Computed values

r²SCAN run on cubic perovskite O₃SrTa [Pm3̄m] finished: enthalpy of formation = -3.12 eV per atom
r²SCAN+rVV10 run on LiRbSe [P4/nmm] finished: enthalpy of formation = -1.39 eV per atom
r²SCAN run on BiNi₂Y₅ [I4/mcm] finished: enthalpy of formation = -0.48 eV per atom
r²SCAN+rVV10 run on Cl₆HgZn₂ [C2/m] finished: enthalpy of formation = -1.18 eV per atom